Compound	Symmetry	Case	Theory	Remark	Result
hydroxyl-terminated α-Al2O3(0001) at a bridging OH coverage of 15.3 nm⁻²	-	Al atom (in AlBr2; bonded to 2 Br, and to 3 O of the surface) of the adsorbed product of the step O-H* + AlBr3 → O-AlBr2* + HBr, coverage 0.73 × 10¹⁴ cm⁻²	HSE06 ΔSCF on r²SCAN+rVV10 geometries	its lab check passed, but had no case like this; the product may have lower forms	Al 2p3/2 CLS relative to the substrate component 1.17 eV
two-step thermal ALD cycle Cu(dmap)2 → Al(CH3)3 depositing Cu on Cu(111)	-	doses: 10 Pa for 2 s then 100 Pa for 10 s, with 5 s purges, dmap: 1-dimethylamino-2-propoxide	a mean-field microkinetic model on RPBE//rev-vdW-DF2 (worse than guessing on published processes)	this model missed its lab check; deposition by the precursor itself is probably false at low temperatures; the precursor already loosens a ligand as it lands; the model has no sink for the precursor's carbon, so any that stays limits growth; no growth of Cu; that may be false, as this functional puts deposition too far uphill	net GPC (Cu, 100 °C) 0.00 atoms/nm²; net GPC (Cu, 200 °C) 0.00 atoms/nm²
aqueous conversion of [Ni(C10H13N2O8)]⁻ (octahedral, triplet, ligand bound by 2 amine N and 4 carboxyl O, protonated at carboxyl O) to [Ni(C10H13N2O8)(H2O)]⁻ (octahedral, triplet, ligand bound by 2 amine N and 3 carboxyl O, protonated at carboxyl O)	-	balanced by liquid water; ligand, in any protonation state: ethylenediaminetetraacetate	ωB97M-V/SMD//B3LYP-D4 with 12 explicit outer waters and a learned potential's vibrations	not checked against measurements; unsure by about 10 kJ/mol	standard free energy change ΔG° at 25 °C 17.0 kJ mol⁻¹
NiSi	Pnma	F-O pair (F off-centre on a vacant Si site and O off-centre on a vacant Ni site), MnP type structure, 96-site supercell	DFT (r2SCAN)	not checked against measurements; may include binding to the vacancies beside the guests; the two sharing one site, which wasn't tried, may be lower; the interaction reaches far, so further shells and periodic images may matter; only an order of magnitude, with no vibrational entropy	base-10 logarithm of the mass-action constant for pair formation at 100 °C (dilute solution, concentrations per host atom) 13.7; base-10 logarithm of the mass-action constant for pair formation at 400 °C (dilute solution, concentrations per host atom) 7.8
polar orthorhombic (Pca21) HfO2 with Ag on 6.25% of the cation sites and compensating vacancies on 4.69% of the O sites	-	stress-free, one quasi-random Hf30Ag2O61 cell, uniform polarization reversal through the tetragonal structure	DFT (r2SCAN)	not checked against measurements; the tetragonal structure is no minimum here, so the path may pass by others	ΔEsw (switching barrier) 31.8 meV per formula unit; ΔE between final and initial polarization states, E_final − E_initial, with dopants kept on their original sites 12.5 meV per formula unit; ½ΔP on switching, c-axis component 38.4 μC/cm²
bond scission in adsorbed CH3CH2CH2CH3 yielding CH3CH2CH2CH2* + H* on the Si/Ti-terminated (131) plane of the C54 polymorph of TiSi2 (Miller indices for a < b < c)	-	-	r²SCAN+rVV10//rev-vdW-DF2	the same calculation in rev-vdW-DF2 missed its lab check; the barrier may be too low, as DFT didn't follow the whole path	activation barrier relative to the adsorbed reactant 0.90 eV; transition-state energy referenced to the vapor-phase reactant 0.05 eV
amorphous In-Ga-Zn-O (In:Ga:Zn = 1:1:2)	-	H atom (neighbours Zn at 1.61 Å (which has 3 O), Ga at 1.76 Å (4 O); nearest O at 2.36 and 2.46 Å) at interstitial H (charge -1; as H on metal; nearest metals Zn at 1.6 Å, Ga at 1.8 Å, Zn at 2.9 Å, Ga at 3.0 Å and Ga at 3.3 Å)	HSE06 on r²SCAN geometries	such values missed their lab check, which had only other elements; a learned potential made the glass; usually not the lowest form at this charge; includes a lasting rearrangement of the glass	electric quadrupole coupling constant C_Q of the ²H nucleus 0.089 MHz; EFG asymmetry parameter η 0.14
a free-standing (001) film of 6 cation layers cut from monoclinic (P21/c) Hf0.5Zr0.5O2	-	Hf and Zr in alternate planes, 2×1 cell, bare, doped with 1 Ta for Hf and 1 N for O per 53 Å² cell, dopants in the second cation layer at the face with the lower vacuum level before doping	r²SCAN+rVV10	not checked against measurements	solution energy, taking up monoclinic TaON and giving off monoclinic HfO2 0.426 eV per Ta; vacuum-level step of the doped film minus that of the undoped film (each as the originally higher-level face minus the other) 0.21 eV